Computed values

| Formula | Space group | Functional | Cell volume per atom [Å^3/atom] |
|---|---|---|---|
| Ti3WC4 (titanium tungsten carbide) | I4/mmm | r²SCAN | 10.1 |
| HfV2Fe9 intermetallic | R-3m | r²SCAN | 13.2 |
| sulvanite-type copper tantalum sulfide | - | r²SCAN | 20.7 |
| Cs2CeU2Se6 (cesium cerium uranium selenide) | C2/m | r2SCAN+rVV10 | 36.6 |
| HgVSbCl6 | P312 | r2SCAN+U+rVV10 | 33.3 |
| BaAgF5 (barium silver fluoride) | P-1 | r²SCAN | 15.2 |
| Cu3Al14Se24 (copper aluminum selenide) | Cm | r²SCAN | 21.2 |
| La5Bi4Se | Immm | r2SCAN+rVV10 | 34.7 |